aqueous cleavage of the Si-O bond of Si((CH2)3NH2)(OH)2-OSiH3 (a cluster model of a low-k film or a silane's monolayer) by acid hydrolysis with H3O⁺, 3 additional explicit water molecules, 1 M etchant, associative mechanism by ωB97M-V/SMD//B3LYP-D4 (remark: this method missed its lab check; a structure keeps a stray imaginary mode) -> free energy of the Si–O bond-forming transition state TS1 relative to the isolated reactants at 25 °C 19.3 kJ mol⁻¹
4H-SiC (P63mc), C on Si's site next to Ti on Si's site, 4H polytype, charge -1, spin 1/2, on the quasi-cubic site of Si and the quasi-cubic site of Si, about C1 symmetry, nucleus: Si with 4 C at 1.84 to 1.91 Å, 3.01 Å from the atom with the most spin by HSE06 hybrid DFT (remark: rough, as it's sensitive to the k-mesh; the isotropic part lacks core polarization) -> Si-29 contact hyperfine constant -12.1 MHz, ²⁹Si anisotropic HFCC A_aniso (A∥ = A_iso + 2A_aniso) 0.24 MHz
low-cristobalite SiO2(101) (single-silanol coverage: 4.9 nm⁻²), band of the bend of OH bonded to Hf and Si (mixed with the Si-O stretch of OH bonded to Si; bend of OH bonded to Si; the higher in wavenumber of 2 such; 2 modes per cell) at the reacting site before the step Hf-O-H* + ZnEt2 → Hf-O-ZnEt* + C2H6 (earlier: HfCl4 binds at O-H and loses Cl as HCl, then H2O replaces the grafted group's Cl with OH, releasing HCl (three times)), A_cell = 1.6 nm² by DFT (PBEsol) (remark: not checked against measurements) -> infrared intensity per cell for polarization perpendicular to the surface 240 km/mol
the reaction Si2Cl6* → 2 SiCl3* on Si-terminated tetragonal MoSi2(112) precovered with 16.9 Si per nm², 1.24 nm² cell by RPBE//rev-vdW-DF2 (remark: the layer has a lower arrangement that the search missed; the surface itself rearranges; counts from the reactant's rearranged layer; a lower path, on which other bonds change too, may exist; the clean surface's value is doubtful; DFT didn't follow the whole path) -> ΔΔE_TS (covered − clean, each vs. gas phase) 0.28 eV
wurtzite GaN (P6_3mc), gold substituting for gallium, charge 0, spin 1, about Cs symmetry, nucleus: N with 3 Ga at 1.93 to 1.95 Å and 1 Au at 2.20 Å, 2.2 Å from the atom with the most spin, mean of 2 alike by PBEsol on HSE06 geometries (remark: the ground state is unsure) -> isotropic hyperfine parameter A_iso of ¹⁴N 13.5 MHz, dipolar hyperfine coupling T of ¹⁴N (A∥ = A_iso + 2T) 7.97 MHz, quadrupolar coupling constant CQ for nitrogen-14 2.15 MHz, Voronoi spin population of the atom 0.352 electrons
Pd diffusion along the Cu(111)/Si-terminated 3C-SiC(111) coincidence interface, 13:9 lattice match, 13.9° rotation, strains of -1.4% and -1.4% in SiC by RPBE (remark: the same calculation in r2SCAN missed its lab check; an idealized interface) -> relative energy of substitutional Pd, referenced to the most stable Pd state there 0.00 eV, relative stability of the Pd_Cu–V_Cu pair (energy above the most stable Pd state there) 0.88 eV
Mo(N(CH3)2)4 adsorbed on O-precovered Mo(321) (13.2 O/nm²), lateral cell area: 1.67 nm² by rev-vdW-DF2 (remark: this method missed its lab check on clean surfaces; the layer has a lower arrangement that the search missed) -> surface binding energy of the adsorbate, Eb (negative if bound) -4.32 eV
HCl attack on a Zn(OH)(H2O)2-SH cluster representing ZnS with Zn–S bond rupture in aqueous medium, route starting with metal binding of the new group, in 1 M pre-associated etchant with 3 extra explicit solvent waters by r2SCAN-D4/SMD//B3LYP-D4 (remark: this method missed its lab check; the metal has fewer neighbors than in many solids, so may react far more easily than its film; the metal may hold too few waters; ωB97M-V's barriers on metals are below measured ones) -> maximum Gibbs energy rise from the reactants or any minimum to a later transition state at 25 °C 63.4 kJ mol⁻¹, lg(k/s⁻¹) per bond from Eyring theory at 25 °C and c(preassociated etchant) = 1 mol/L 1.7
interstitial H near the interface of Al2O3 on cation-terminated In0.5Ga0.5As(001), 5.1 Å into the amorphous Al2O3 from interface 1, the upper cation-terminated (001) face of In0.5Ga0.5As against Al2O3, bonded to 1 O at charge +1, bonded to 2 Al at charge -1 by HSE06 hybrid DFT (remark: one site in one model; one charge is only metastable; includes a wider rearrangement of the stack; this method missed its lab check; includes rebonding) -> configuration coordinate displacement ΔQ for the +1/-1 transition 15.6 amu^½ Å
regular Si-Si bond with added OH near the interface of nitrided SiO2 on Si(001), Si side of interface 1, d = 1.2 Å by TASK (remark: one site in one model; shallow levels aren't counted; a lower structure may be missing) -> energetically favored charge state with EF at the VBM of silicon 1 e, stable charge state at the Si CBM -1 e
antipolar orthorhombic (Pbca) Hf0.5Zr0.5O2 doped with 12.5 cat.% Ce, film constrained in plane to the (111) net of the polar phase, biaxially strained by -2%, own lowest-energy orientation, alloy modeled by one Hf14Zr14Ce4O64 SQS by HSE06 on r2SCAN+rVV10 geometries (remark: not checked against measurements) -> energy relative to the polar orthorhombic Pca2_1 film -6.1 meV per formula unit
a-In–Ga–Zn–O with cation ratio In:Ga:Zn = 2:1:2, In atom (with a share of the trapped electrons; neighbours O at 2.20, 2.21, 2.28, 2.36 and 2.38 Å; nearest metal In at 2.85 Å; 2.12 Å from the defect) at an O vacancy holding one H (charge -1; as H on metal; the missing O was bonded to 2 In and 2 Zn; nearest metals In at 2.0 Å, Zn at 2.0 Å, In at 2.1 Å, Zn at 2.3 Å and Ga at 3.4 Å) by r2SCAN meta-GGA (remark: not checked against measurements; a learned potential made the glass; it may ionize in a larger cell; metals trap two of the electrons, and in HSE06 such forms are almost never as stable as charge +1; without the cell's charged background, about 0.2 eV higher per unit of positive charge; with the core hole its sign may differ) -> In 1s binding energy shift without final-state effects, relative to the In average in the defect-free film 0.30 eV, initial-state In 1s core-level binding energy shift relative to the same atom in the defect-free structure 0.29 eV
rutile (TiO2), rhodium substituting for titanium, charge +1, spin 1, about Cs symmetry, nucleus: Ti with 6 O at 1.92 to 2.04 Å, 2.99 Å from the atom with the most spin, mean of 2 alike by DD-PBE0 on HSE06 geometries -> Voronoi spin population of the atom -0.007 electrons
reaction Ru(dmbd)(CO)3* → Ru(CH3C(CH2)C(CH2)CH2)(CO)3* + H* on Ru(10-15) precovered with 11.8 H per nm², 1.69 nm² cell, dmbd: 2,3-dimethylbutadiene by harmonic transition-state theory on RPBE//rev-vdW-DF2 (remark: an adsorbed state may be short-lived; it may split as it lands; may be too fast, as any rise to the separated fragments isn't counted; the reactant is unbound in this method, so this means little) -> log10 k_fwd (s⁻¹) at 200 °C -6.2, log10 k_fwd (s⁻¹) at 300 °C -3.1, log10 k_fwd (s⁻¹) at 400 °C -0.8
hydroxylated monoclinic HfO2 (001) facet with 7.6 μ-OH groups per nm², Cl atom (in Cl5Si2; bonded to Si; Cl-Si 2.04 Å; one of 2 alike) of the adsorbed product of the step O-H* + Si2Cl6 → O-Si(SiCl3)Cl2* + HCl (SiCl3 = trichlorosilyl), surface coverage 0.95 nm⁻² by r2SCAN+rVV10 (remark: the product may have lower forms) -> height above the topmost non-hydrogen atom of the adsorbate-free surface 4.2 Å
hydroxylated α-Al2O3(0001) (15.3 bridging OH/nm²), band of the symmetric Si-C stretch of CH3 bonded to Si (one mode per cell) at the reacting site after the step O-H* + O-SiMe2(NMe2)* → (O)2SiMe2* + HNMe2 (earlier: SiMe2(NMe2)2 binds at O-H and loses NMe2 as HNMe2), A_cell = 1.4 nm² by rev-vdW-DF2 (remark: not checked against measurements; the product may have lower forms) -> infrared intensity per cell for polarization perpendicular to the surface 0.0 km/mol
Rh(acetylacetonato)3 on (211)-oriented Rh with predeposited Si at an areal density of 4.5 atoms/nm², 1.78 nm² cell, acac: acetylacetonate by rev-vdW-DF2 (remark: this method missed its lab check on clean surfaces) -> surface binding energy of the adsorbate, Eb (negative if bound) -2.83 eV, change in adsorbate binding energy from the clean surface (positive = weakened, negative = strengthened) -0.01 eV
AlH(CH3)2* dissociation to Al(CH3)2* and H* on the Al/Rh-terminated RhAl(110) surface at a preadsorbed CH3 coverage of 7.9 nm⁻², lateral cell area: 1.01 nm² by harmonic transition-state theory on rev-vdW-DF2 (remark: this method missed its lab check on clean surfaces' barriers; the surface itself rearranges; the layer rearranges into a higher form than its reference, and a lower one may exist; any barrier to entering the layer is left out) -> log10 of the reactive sticking probability at 300 °C, assuming no blocking by the layer -4.8
CHF3 on an unpassivated Si0.5Ge0.5(100) film surface, buckled dimers, primitive (2×2) reconstruction, molecularly adsorbed at 0.82 per nm² by rev-vdW-DF2//r2SCAN+rVV10 (remark: the same calculation in r2SCAN+rVV10 missed its lab check; one random arrangement of the alloy) -> adsorption energy, negative when adsorption is favourable -0.21 eV
β-Si3N4(0001) covered with NH2 (6.0 nm⁻²) and NH (6.0 nm⁻²), band of the symmetric C-H stretch of CH3 bonded to C (2 modes per cell) at the reacting site after the step Ru(dmbd)(CO)3 → Ru(dmbd)(CO)2* + CO (dmbd = 2,3-dimethylbutadiene), A_cell = 1.5 nm² by r2SCAN+rVV10 (remark: such values missed their lab check in r2SCAN+rVV10; the product may have lower forms) -> ν̃_harm of the band's lowest-wavenumber component 2999 1/cm, highest harmonic frequency in the band 3004 1/cm
a-In–Ga–Zn–O with cation ratio In:Ga:Zn = 2:1:1, Zn atom (bonded to 4 O; 2.17 Å from the defect) at an O vacancy with one H 2.6 Å away (charge -1; as H on metal; the missing O was bonded to 1 In, 1 Ga and 2 Zn; the metals nearest to the vacant site are Ga at 1.6 Å, In at 1.7 Å, Zn at 2.2 Å, Zn at 2.3 Å and Zn at 3.6 Å) by HSE06 on r2SCAN geometries (remark: such values missed their lab check; a learned potential made the glass; metals trap two of the electrons, and in HSE06 such forms are almost never as stable as charge +1; the sign means little, as η is near 1) -> zinc-67 quadrupolar coupling C_Q -30.4 MHz
halite-structure MgO with 2 Ga plus 2 Li on the Mg sublattice, 16 formula units per cell, lowest-energy config. found, stress = 0, SG P4/mmm, pseudocubic a ≤ b ≤ c by PBEsol on r2SCAN+rVV10 geometries (remark: not checked against measurements) -> a-axis Born effective charge averaged over the Ga atoms 3.42 e, average Born dynamical charge of Ga along b 2.88 e, mean Z*cc(Ga) 2.88 e, a-axis Born effective charge averaged over the O atoms -2.02 e, average Born dynamical charge of O along b -1.98 e, mean Z*cc(O) -1.98 e
reaction Al(N(CH3)2)3* → Al(N(CH3)2)2* + N(CH3)2* on Al-terminated RuAl(100) precovered with 14.9 Al per nm², lateral cell area: 1.61 nm² by harmonic transition-state theory on r2SCAN+rVV10//rev-vdW-DF2 (remark: the same calculation in rev-vdW-DF2 missed its lab check on clean surfaces' barriers; the surface itself rearranges; the layer is metastable; may be too fast, as any rise to the separated fragments isn't counted) -> log10 k_fwd (s⁻¹) at 200 °C 4.6, log10 k_fwd (s⁻¹) at 300 °C 6.1, log10 k_fwd (s⁻¹) at 400 °C 7.2
LaCl3(10-10) surface, reaction La(SCH3)2* + Cl* → La vacancy + LaCl(SCH3)2(g) at a top La atom (originally bonded to 8 Cl), A = 1.96 nm² per surface cell by ωB97M-V//r2SCAN+rVV10 (remark: not checked against measurements) -> energy required for desorption of the etch product 6.30 eV
dissociative electron attachment to gas-phase BBr3(py) yielding BBr3⁻ and pyridine, py: pyridine by CCSD(T)//ωB97X-D3(BJ) (remark: not checked against measurements) -> thermochemical onset at 0 K 0.39 eV
HfZrO4 (Pc), complex formed by an oxygen vacancy and yttrium substituting for zirconium, 1Hf+2Zr-coordinated O site (mean 2.11 Å), net spin polarization 1 μB in the -2 charge state and 0 μB in the -3 charge state by HSE06 hybrid DFT (remark: one charge is never the lowest (negative U); the pair isn't bound at some charges; such energies were too low in their lab check) -> E_opt (vertical), electron photoionization to the conduction band from charge -3 1.29 eV
Si vacancy near the SiO2/4H-SiC(1-100) interface, d = 1.1 Å into 4H-SiC (interface 2), bonds to 3 C + 1 O by TASK (remark: one site in one model; shallow levels aren't counted; the defect moves or rebonds away from this site; includes a wider rearrangement of the stack; its rebonding leaves an atom further out short of a bond; a broken-symmetry spin state) -> stable charge state in the p-type limit (EF at the top of the 4H-SiC valence band) 2 e, thermodynamically stable charge state with the Fermi level at the 4H-SiC CBM -3 e
fully strained Si0.5Ge0.5 on Si(001), Ge atom (bonded to 3 Si at 2.38 to 2.40 Å and 1 Ge at 2.43 Å; 3.8 Å from the defect's centre; 0.7 Å into the Si0.5Ge0.5 from the interface) at a Ge vacancy (charge 0; 3.5 Å into the Si0.5Ge0.5 from the interface) in a stack by HSE06 hybrid DFT (remark: one small model of the interface) -> IAO atomic charge of germanium in the electronic ground state -0.07 e
NbSi2 (P6_222), aluminum diffusion by exchange with a vacancy, substituting for Si, as a complex with a vacant Si site by RPBE on r2SCAN geometries (remark: not checked against measurements) -> impurity–vacancy binding energy (positive if attractive) -0.01 eV
rock-salt PbSe (Fm-3m), antimony substituting for lead by HSE06 hybrid DFT (remark: a further charge may be stable; this method missed its lab check) -> highest stable charge q 1 e, lowest stable net charge 0.00 e
near-surface diffusion of atomic N into the Ir(111) slab, 1.7 N atoms/nm², from the lowest-energy site within 2.15 Å below the surface to the lowest-energy site at a depth of 2.15–4.3 Å by RPBE on rescaled rev-vdW-DF2 geometries (remark: not checked against measurements; not the effective barrier, as the route passes a lower minimum that would trap the atom) -> energy of the saddle point relative to the starting site, without zero-point energy 3.33 eV
clean Si(111)-2×2 with adatoms, band of the symmetric Si-Cl stretch of Cl bonded to Si (mixed with the Si-Si stretch of SiH bonded to two Cl and Si; one mode per cell) at the reacting site after the step SiH2Cl2(g) → SiHCl2* + H* (at an adatom and the nearest rest atom (bare Si and bare Si)), 1.5 nm² cell by rev-vdW-DF2 (remark: the product may have lower forms) -> harmonic frequency 512 1/cm